First-principles data

According to r2SCAN+U, rutile iron(II) fluoride (P4₂/mnm, No. 136) has a total magnetic moment per atom of 0.00 μ_B/atom. Measurements on FeF2 (amorphous) find a saturation moment per atom of 1.3 μB (film, approximate; saturated at high field, below 21 K, magnetization).
According to DFT-r2SCAN, BaTe₂O₆ (Cmcm, No. 63) has a total magnetic moment per atom of 0.00 μ_B/atom.
According to DFT-r2SCAN, Zr4AlN2 (P63/mmc) (remark: the magnetic order is undecided) has a total magnetic moment per atom of 0.09 μ_B/atom.
According to DFT-r2SCAN, the V-Al compound VAl₂ (I4₁/amd, No. 141) has a total magnetic moment per atom of 0.00 μ_B/atom.
According to DFT-r2SCAN, half-Heusler LiMgBi has a total magnetic moment per atom of 0.00 μ_B/atom.
According to r2SCAN+rVV10, Sb₄O₅Br₂ (P2₁/c, No. 14) has a total magnetic moment per atom of 0.00 μ_B/atom.
According to DFT-r2SCAN, the Ni-Be compound NiBe₂ (I4/mmm, No. 139) has a total magnetic moment per atom of 0.12 μ_B/atom.
At the DFT-r2SCAN level, chalcopyrite-type CuPN₂ shows a total magnetic moment per atom of 0.00 μ_B/atom.
At the DFT-PBEsol level, the Sc-Zr-Bi compound ScZrBi (I4/mmm, No. 139) shows a total magnetic moment per atom of 0.00 μ_B/atom.
According to DFT-HSE06, bismuth tungstate (Aea2, No. 41) has a total magnetic moment per atom of 0.00 μ_B/atom.
At the DFT-r2SCAN level, the strontium niobium oxide Sr₄Nb₅O₁₅ (C2/m, No. 12) shows a total magnetic moment per atom of 0.00 μ_B/atom.
At the DFT-r2SCAN level, lanthanum disilicate (C2/m, No. 12) shows a total magnetic moment per atom of 0.00 μ_B/atom.
At the DFT-r2SCAN level, the lithium manganese oxide Li₃MnO₃ (P4₂/mnm, No. 136) shows a total magnetic moment per atom of 0.00 μ_B/atom.
According to r2SCAN+rVV10, Ba2RhAu (P63/mmc) has a total magnetic moment per atom of 0.00 μ_B/atom.
At the r2SCAN+U level, Sr2Cu(BO3)2 (P21/c) (remark: the magnetic order is undecided) shows a total magnetic moment per atom of 0.09 μ_B/atom.
According to DFT-r2SCAN, the holmium cobalt germanide Ho₃Co₂Ge₄ (C2/m, No. 12) (remark: 4f moments left out) has a total magnetic moment per atom of 0.00 μ_B/atom.
At the DFT-r2SCAN level, the scandium hafnium antimonide ScHf₂Sb (I4̄, No. 82) shows a total magnetic moment per atom of 0.00 μ_B/atom.
According to DFT-r2SCAN, Bi2O2(SO3) (Aem2) has a total magnetic moment per atom of 0.00 μ_B/atom.
According to DFT-r2SCAN, the terbium copper oxide TbCuO₂ (R3̄m, No. 166) (remark: 4f moments left out) has a total magnetic moment per atom of 0.00 μ_B/atom.
At the DFT-r2SCAN level, the potassium calcium bismuth oxide K₃Ca₂BiO₆ (C2/m, No. 12) shows a total magnetic moment per atom of 0.00 μ_B/atom.
According to r2SCAN+rVV10, the lithium beryllium iodide Li₂BeI₄ (Pnma, No. 62) has a total magnetic moment per atom of 0.00 μ_B/atom.
According to DFT-r2SCAN, the Nb-Mn-Ni compound NbMn₂Ni₉ (P4/mmm, No. 123) (remark: the magnetic order is undecided) has a total magnetic moment per atom of 0.93 μ_B/atom.
According to DFT-r2SCAN, the copper magnesium indium sulfide CuMg₂InS₄ (I4̄2m, No. 121) has a total magnetic moment per atom of 0.00 μ_B/atom.
According to DFT-r2SCAN, the strontium magnesium gallium nitride SrMg₂Ga₂N₄ (P4/m, No. 83) has a total magnetic moment per atom of 0.00 μ_B/atom.